Computed values

Calculations on the (112̄0)-oriented 180° domain wall in Al₀.₅₀₀Mg₀.₂₅₀Ti₀.₂₅₀N with the wurtzite structure (the armchair inversion boundary, one random arrangement of 240 sites) with r²SCAN+rVV10 (remark: not checked against measurements) yield a DW energy of 215 mJ/m² and a mean areal energy barrier for flat-wall motion over one step of 152 mJ/m².
Calculations on the reaction SiH3Cl(g) → SiH3* + Cl* (dissociative adsorption; the two halves go to facing atoms of two dimer rows) at whichever two nearby dimer atoms give the lowest path (bare Si and bare Si) on adsorbate-free Si(001)-(2×1) (2.36 nm² cell) with r²SCAN+rVV10 (remark: this method missed its lab check on barriers; a state with two lone dangling bonds may have a lower, spin-polarized form; no saddle was found; the barrier from the intact adsorbed state is unknown) yield an activation barrier relative to the start of the reaction pathway of 0.00 eV.
Calculations on titanium at a Σ5 coincidence-site-lattice symmetric tilt boundary in fcc Al, (310) plane and [001] tilt axis (0.99 solute atoms per nm²) with r²SCAN (remark: this method missed its lab check; the solute's site lies off the boundary plane) yield a most negative segregation energy among the sites, from the most stable site in bulk Al (negative = attractive) of 0.02 eV.
With HSE06 on r²SCAN+rVV10 geometries, we obtain for a parallel heterobilayer of PtS₂ on GaS with AbbA CaB stacking (sites lettered from the bottom, anions in capitals, strained to a common lattice) (remark: not checked against measurements) a valence band edge Ev relative to the upper vacuum level (at fractional position 0.23 along the line from Γ to K) of -6.580 eV, a projected weight of the highest-energy valence band state on layer 1 from the bottom of 59 %, a projected weight of the highest-energy valence band state on layer 2 from the bottom of 41 %, an energy of the conduction band bottom at 0.46 of the Γ-to-M distance, measured from the vacuum level above of -4.379 eV, a wavefunction weight on layer 1 from the bottom at the conduction band edge Ec of 2 % and a wavefunction weight on layer 2 from the bottom at the conduction band edge Ec of 98 %.
With r²SCAN+rVV10, we obtain for the etch reaction SnF4(s) + 2 PMe3(g) → SnF4(PMe3)2(g) of bulk SnF4 (I4/mmm) a net reaction energy per atom removed of -0.63 eV.
With CCSD(T)//ωB97X-D3(BJ), we obtain for the gas-phase dissociation SnClI2 → SnClI + I (remark: not checked against measurements) a bond dissociation energy (BDE) at 0 K of 0.83 eV.
With PBEsol ΔSCF on r²SCAN+rVV10 geometries, we obtain for an N atom (bonded to 2 H and N; donating an H bond to O) of intact adsorbed N2H4 on Ru(0001), with a quarter layer of O in hcp hollows (2×2) (coverage 0.99 per nm²) (remark: not checked against measurements) an EB(N 1s) + Φ(adsorbate-free surface) − EB(N 1s, N bonded to 2 H and N in N₂H₄ gas) of -1.37 eV.
With HSE06+D3(BJ)//r²SCAN+rVV10, we obtain for Cu4 cluster adsorbed on monolayer WSe₂ (unreacted with the surface) (remark: the same calculation in r2SCAN+rVV10 missed its lab check) an energy of the heaped or upright form less the flat-lying form of 0.02 eV.
With r²SCAN with HSE06 band edges, we obtain for a Co substitutional on Zr in hafnium zirconate (HfZrO₄) (Cmmm) (remark: less sure for a partly filled d or f shell; the carriers may be the host's own; a charge may not be stable; the host's gap may be too narrow; this method missed its lab check) a triple acceptor level (3−/2−) above Ev of 4.88 eV and a triple acceptor level (3−/2−) below Ec of 0.42 eV.
Calculations on SiCl(CH₃)₃* → SiCl(CH₃)₂* + CH₃* on Co(0001) with rev-vdW-DF2 (remark: not checked against measurements) yield an energy of reaction with all species adsorbed separately of -0.55 eV.
Calculations on SiH₃SiHSiH₃* → SiH₃SiH* + SiH₃* on Si-terminated RhSi(011) (MnP type, lattice parameters b < a < c) with harmonic transition-state theory on rev-vdW-DF2 (remark: this method missed its lab check on barriers) yield a log₁₀(k_−1/s⁻¹), reverse step, per site with θ = 1 for each reacting adsorbate, T = 300 °C of 3.0.
With HSE06-D3(BJ)//r²SCAN+rVV10, we obtain for the ligand transfer F* + TiCl4 → Cl* + TiFCl3, which hands Cl to a top Ga atom (originally bonded to 3 F and 2 O) on fluorinated β-phase Ga₂O₃(010) with 11.6 F per square nanometre (1.37 nm² cell) (remark: not checked against measurements; the surface is metastable, as it has a lower form) a pre-reaction adsorption energy, negative for a bound state of -1.46 eV, a reaction energy from the separated reactants to the separated products of -0.67 eV, an energy change from the separated reactants to the products as adsorbed, desorption not included of -1.89 eV and an E_des of the gaseous product of 1.22 eV.